DFT results

Zn2BiBr (R-3m) by rSCAN (remark: doubtful: it includes the strain energy of another functional's geometry) → formation energy -0.1 eV atom⁻¹
Ni3Cu3Sn2 (Pm) by DFT-PBEsol → formation energy -0.1 eV atom⁻¹